{"compound": "Ni2SiO4", "space_group": "Fd-3m, cubic", "system": "temperature: 300", "method": "Boltzmann equation in r2SCAN+U", "mean width of the phonons, as a share of their frequency, at 300 K by the Boltzmann equation in r2SCAN+U [%]": 0.97, "share of the lattice thermal conductivity that is tunnelling between modes at 300 K by the Boltzmann equation in r2SCAN+U [%]": 1.58}
{"compound": "HgCdO2", "space_group": "C2/m", "method": "r2SCAN+rVV10", "density [g/cm³]": 9.53, "energy above competing phases [meV/atom]": -13, "cohesive energy [eV/atom]": 2.84}
{"compound": "Ti2BO", "space_group": "Cmcm, orthorhombic", "method": "DFT (r2SCAN)", "remark": "the magnetic order is undecided", "net moment [μB per atom]": 0.00}
{"compound": "SnPtS", "space_group": "P213, cubic", "system": "carriers: both", "method": "PBEsol, with HSE06's band energies", "hole mobility from full matrix elements, along the best axis [cm²/(V s)]": 310, "weighted hole mobility, the mobility times the density-of-states mass to the power 3/2 [cm²/(V s)]": 440, "momentum relaxation time of holes [fs]": 65, "size of the Seebeck coefficient with 10¹⁸ holes per cm³, by that model [μV/K]": 480, "acoustic phonons' share of the holes' resistance, to the nearest 5% [%]": 5, "holes' density-of-states mass on HSE06's bands [mₑ]": 1.25}
{"compound": "Hf3C2N", "space_group": "P-3m1", "method": "DFT (r2SCAN)", "density [g/cm³]": 12.99, "energy above competing phases [meV/atom]": 7, "cohesive energy [eV/atom]": 7.94, "states at Fermi level [per eV per atom]": 0.15}
{"compound": "LaN3F2", "space_group": "P21/m, monoclinic", "method": "r2SCANh", "calculated band gap [eV]": 5.33}
{"compound": "Al2Ti4CO", "space_group": "P-3m1, trigonal", "method": "DFT (r2SCAN)", "calculated band gap [eV]": 0.00}
{"compound": "NpHgO4", "space_group": "Cmmm, orthorhombic", "method": "r2SCAN+U", "volume [Å³ per atom]": 15.6}
{"compound": "(210) TcMo2 surface", "space_group": "P42/mmc, tetragonal", "method": "r2SCAN+rVV10", "surface energy [J/m²]": 3.43}
{"compound": "MgK4P14", "space_group": "C2/c, monoclinic", "method": "DFT (r2SCAN)", "density [g/cm³]": 1.96, "energy above competing phases [meV/atom]": 30, "cohesive energy [eV/atom]": 3.21}
{"compound": "TlTe2", "space_group": "P-3m1, trigonal", "method": "optB86b-vdW", "volume [Å³ per atom]": 31.8}
{"compound": "Sr2HfO4", "space_group": "Pbca", "method": "DFT (r2SCAN)", "bulk modulus [GPa]": 130}
{"compound": "Cs2HgCdF6", "space_group": "Fm-3m", "system": "(100) surface", "method": "DFT-PBEsol", "surface energy [J/m²]": 0.34}
{"compound": "Ba3GaBi3PF2", "space_group": "Pma2", "method": "DFT (r2SCAN)", "least plasma energy over polarisations [eV]": 0.34, "ratio of the second-greatest to the greatest of the three principal plasma energies": 0.92, "share of sunlight that a flat surface absorbs [%]": 51, "transmittance of daylight through a film 200 nm thick [%]": 3, "plasmonic quality −ε1/ε2 at 555 nm": 0.00, "reflectance at 555 nm [%]": 24}
{"compound": "Be5Ni4Si2", "space_group": "P-3m1, trigonal", "method": "DFT-PBEsol", "net moment [μB per atom]": 0.00}
{"compound": "ErLi2RbCl6", "space_group": "P312, trigonal", "method": "r2SCAN+rVV10", "bulk modulus [GPa]": 18}
{"compound": "Ga2KRbO4", "space_group": "Pbca, orthorhombic", "method": "r2SCAN+rVV10", "volume [Å³ per atom]": 15.5}
{"compound": "(100) SnNi2Ti2 surface", "space_group": "P42/mnm, tetragonal", "system": "non-spin-polarized", "method": "DFT (r2SCAN)", "surface energy [J/m²]": 2.05}
{"compound": "AlGaRu", "space_group": "Fdd2, orthorhombic", "method": "DFT (r2SCAN)", "energy of formation [eV per atom]": -0.62}
{"compound": "SnCdRbCsTe4", "space_group": "Fdd2, orthorhombic", "system": "temperature: 300", "method": "r2SCAN+rVV10", "lattice thermal conductivity in its best direction at 300 K by the Boltzmann equation in r2SCAN [W/(m K)]": 0.38, "mean lattice thermal conductivity with one isotope of each element at 300 K by the Boltzmann equation in r2SCAN [W/(m K)]": 0.27, "share of the heat-carrying phonons' scattering that is by four-phonon collisions at 300 K by the Boltzmann equation in r2SCAN [%]": 21.1, "free path beyond which half of the heat is carried at 300 K by the Boltzmann equation in r2SCAN [nm]": 4.9, "lattice thermal conductivity along a at 300 K by the Boltzmann equation in r2SCAN [W/(m K)]": 0.38, "lattice thermal conductivity along b at 300 K by the Boltzmann equation in r2SCAN [W/(m K)]": 0.20}
{"compound": "Au15Cu30K14", "space_group": "P4/mmm, tetragonal", "method": "DFT (r2SCAN)", "energy of formation [eV per atom]": -0.11}
{"compound": "HfTaO3N", "space_group": "P21", "method": "r2SCANh", "remark": "without LO-TO splitting", "top optical phonon [cm⁻¹]": 827}
{"compound": "Pd5Si3", "space_group": "Amm2, orthorhombic", "method": "DFT (r2SCAN)", "energy of formation [eV per atom]": -0.58}
{"compound": "ScNbSe2", "space_group": "P-6m2", "method": "DFT (r2SCAN)", "volume [Å³ per atom]": 18.8}
{"compound": "ScBO3", "space_group": "Cmcm, orthorhombic", "method": "a fit to the RPA's screening (on r2SCAN's bands)", "inverse range of the screening [Å⁻¹]": 1.45}
{"compound": "Bi2OF4", "space_group": "P21/m", "method": "r2SCAN+rVV10", "volume [Å³ per atom]": 14.5}
{"compound": "cubic CdO2", "space_group": "Pa-3", "method": "DFT (r2SCAN)", "density [g/cm³]": 6.40, "energy above competing phases [meV/atom]": 177, "cohesive energy [eV/atom]": 2.92}
{"compound": "Cs2SrGeO4", "space_group": "P21/m", "method": "DFT (r2SCAN)", "electronic permittivity by r2SCAN": 3.01}
{"compound": "(0001) Al2Hg9Ge4F24 surface", "space_group": "P-3, trigonal", "method": "r2SCAN+D4", "work function [eV]": 3.34}
{"compound": "Ag2VO6As", "space_group": "P-1, triclinic", "method": "r2SCAN+rVV10", "density [g/cm³]": 5.72, "energy above competing phases [meV/atom]": 11, "cohesive energy [eV/atom]": 4.57}
{"compound": "SnGeO3", "space_group": "R-3, rhombohedral", "method": "TASK", "calculated excess of the least direct gap over the band gap in TASK [eV]": 0.97}
{"compound": "BiSnCs5P2", "space_group": "P21/c, monoclinic", "method": "r2SCAN+rVV10", "shear modulus [GPa]": 10, "Young's modulus [GPa]": 24}